DFT results

Calculations on tetragonal Ba3SrAg8As8 in I4/mmm with PET-OMAD-S (machine-learned potential) yield a ΔE_f of -0.48 eV atom⁻¹.
With DFT (LDA), we obtain for Hf4S4Te3Se in P1 (remark: doubtful: it includes the strain energy of another functional's geometry) a ΔE_f of -1.40 eV atom⁻¹.
Calculations on orthorhombic HfZrNbN3 in Imm2 with optB88-vdW (remark: doubtful: it includes the strain energy of another functional's geometry) yield a ΔE_f of -1.78 eV atom⁻¹.
With PET-OMAD-S (machine-learned potential), we obtain for monoclinic ordered Sc0.6In0.4N in C2/m a ΔE_f of -1.16 eV atom⁻¹.